First-principles data

At the DFT (PBE) level, Al6 Co2 Cu1 Ir3 in #164 shows a volume of 13.1 Å³/atom.
According to PBE+D3, BiSbSeTe2 in C2/m has a calculated band gap of 0.15 eV.
At the SCAN level, a two-dimensional (2D) nanosheet of Bi3 Sb1 Te6 shows a calculated band gap of 0.97 eV.
At the DFT (PBE) level, Ge2 Mo1 in #62 (remark: doubtful: it includes the strain energy of another functional's geometry) shows a formation energy of -0.09 eV/atom.
According to BLYP+D3, the (11-20) Al3 Ga1 Sb4 surface in #160 (t_film = 4.4 Å) has an electron affinity of 3.13 eV.
At the DFT (PBE) level, Cd1 Mg2 in #63 shows a volume of 21.8 Å³/atom.
According to DFT (PBEsol), the (001) surface of CoCu in Pmmn (15.0 Å film) has a density of states within about 0.2 eV of the Fermi level of 0.912 states/eV per atom, a spin polarisation near the Fermi level of -63.38 % and a largest spin moment on one atom of 1.631 μB.
According to DFT (PBE), Hf1 Nb1 Si8 Ta6 in #38 has a mean distance from Hf to its 12 nearest neighbours of 2.894 Å.
At the PBEsol+U level, the (010) surface of HfTiO4 in P21/m (7.7 Å film) shows an electron affinity of 3.29 eV.
According to PET-MAD-S 1.6 (machine-learned potential), Ag2 Na2 Se1 Te1 in #99 has a volume of 23.8 Å³/atom.
At the SevenNet-0 (machine-learned potential) level, CoPd3Si8 in Pmmm shows a highest zone-centre vibration of the computed cell of 385.9 cm⁻¹.
At the DFT (PBEsol) level, neutral V_Ag (site 1 of 4) in Ag4 Se1 Te1 in #7 (relative to the pure elements, supercell of 24 atoms) shows a formation energy of 0.23 eV.